According to DD-PBE0 on HSE06 geometries, interstitial N in beta-Ga2O3 (space group C2/m) (charge +2, spin 1/2, about C1 symmetry, nucleus: Ga with 6 O at 1.90 to 2.05 Å, 2.77 Å from the atom with the most spin) (remark: the isotropic part lacks core polarization) has an isotropic ⁶⁹Ga hyperfine coupling a of 125 MHz and an axial ⁶⁹Ga hyperfine coupling b (A∥ = a + 2b) of 7.42 MHz.
According to PBEsol on HSE06 geometries, $\mathrm{Mn_{Ga}}$ in GaN (gallium nitride) (charge +2, spin 1, about C3v symmetry, nucleus: Ga with 4 N at 1.94 to 1.96 Å, 5.53 Å from the atom with the most spin, mean of 3 alike) (remark: the isotropic part lacks core polarization) has an isotropic ⁶⁹Ga hyperfine coupling a of 2.39 MHz and an axial ⁶⁹Ga hyperfine coupling b (A∥ = a + 2b) of 0.19 MHz.